First-principles data

| Crystal | Symmetry | Functional | Remark | Result |
|---|---|---|---|---|
| Ca3Sb2 | Pnma | r2SCAN+rVV10 | - | elastic constant (C44) 26.8 GPa; elastic constant (C55) 26.6 GPa; elastic constant (C66) 28.4 GPa |
| LaPdZn4 | Pmma | DFT-r2SCAN | - | elastic constant (C44) 6.7 GPa; elastic constant (C55) 29.6 GPa; elastic constant (C66) 50.4 GPa |
| PtAgZn4 | C2/m, #12 | DFT-r2SCAN | - | elastic constant (C46) -8.3 GPa |
| Ni2CuZn3 | P4/mmm, #123 | DFT-r2SCAN | - | elastic constant (C11) 224 GPa; elastic constant (C12) 97.1 GPa; elastic constant (C13) 148 GPa; elastic constant (C33) 165 GPa; elastic constant (C44) 108 GPa; elastic constant (C66) 65.4 GPa |
| Cu2Fe3Nb(PO4)6 | P1, #1 | r2SCAN+U | - | elastic constant (C44) 54.8 GPa; elastic constant (C55) 51.9 GPa; elastic constant (C66) 50.3 GPa; elastic constant (C14) 6.7 GPa; elastic constant (C15) -1.4 GPa; elastic constant (C16) 2.5 GPa |
| Sr9Cr5O18 | Cmc21 | r2SCAN+U | - | elastic constant (C44) 77.9 GPa; elastic constant (C55) 62.1 GPa; elastic constant (C66) 61.3 GPa |
| C18H8N4Se2Te2 | P-1 | r2SCAN+rVV10 | - | elastic constant (C24) -4.1 GPa; elastic constant (C25) 6.5 GPa; elastic constant (C26) 0.5 GPa; elastic constant (C34) -1.7 GPa; elastic constant (C35) 6.0 GPa; elastic constant (C36) 0.4 GPa |
| CaCu2BS4 | I-42m, #121 | DFT-r2SCAN | - | elastic constant (C11) 158 GPa; elastic constant (C12) 70.3 GPa; elastic constant (C13) 64.3 GPa; elastic constant (C33) 76.8 GPa; elastic constant (C44) 39.2 GPa; elastic constant (C66) 43.6 GPa |
| ZrNbRh6 | P6_3/mmc, #194 | DFT-r2SCAN | - | elastic constant (C11) 437 GPa; elastic constant (C12) 164 GPa; elastic constant (C13) 148 GPa; elastic constant (C33) 470 GPa; elastic constant (C44) 109 GPa |
| K2ZnSiTe4 | I-42m | r2SCAN+rVV10 | - | elastic constant (C11) 38.1 GPa; elastic constant (C12) 15.7 GPa; elastic constant (C13) 10.7 GPa; elastic constant (C33) 64.8 GPa; elastic constant (C44) 14.0 GPa; elastic constant (C66) 14.1 GPa |
| La3N2 | R-3m | r2SCAN+rVV10 | elastically unstable | elastic constant (C11) 115 GPa; elastic constant (C12) 48.2 GPa; elastic constant (C13) 21.4 GPa; elastic constant (C33) 99.7 GPa; elastic constant (C44) -0.3 GPa; elastic constant (C14) 5.1 GPa |
| LiCa2IO6 | P2_1/c, #14 | DFT-r2SCAN | - | elastic constant (C46) 2.4 GPa |
| BiSb3O9 | P2_1/m, #11 | DFT-r2SCAN | - | elastic constant (C46) 1.8 GPa |
| C8H8Cl2N4 | P-1 | r2SCAN+rVV10 | - | elastic constant (C44) 7.5 GPa; elastic constant (C55) 6.1 GPa; elastic constant (C66) 5.8 GPa; elastic constant (C14) 1.0 GPa; elastic constant (C15) -1.6 GPa; elastic constant (C16) -1.1 GPa |
| LiGeF5 | C2/c, #15 | DFT-r2SCAN | - | elastic constant (C11) 56.5 GPa; elastic constant (C12) 24.5 GPa; elastic constant (C13) 33.4 GPa; elastic constant (C22) 14.8 GPa; elastic constant (C23) 15.5 GPa; elastic constant (C33) 104 GPa |
| CaAl7 | Fm-3m | DFT-r2SCAN | - | elastic constant (C11) 125 GPa; elastic constant (C12) 44.6 GPa; elastic constant (C44) 56.9 GPa |